Ag2CdSnSe2Te2 (C2) by mBJ -> average electron effective mass 0.11 m_e
Cu4Zn2SiGeS8 (C2), +3% uniaxial strain along [010], other dimensions held by DFT (r2SCAN) -> average electron effective mass 0.24 m_e
SrSnZr₂O₆ (R3) by DFT-PBEsol (remark: doubtful: two programs disagree under PBEsol) -> average electron effective mass 1.87 m_e
AsSF (P2₁) by HSE06+D3(BJ) -> average electron effective mass 0.63 m_e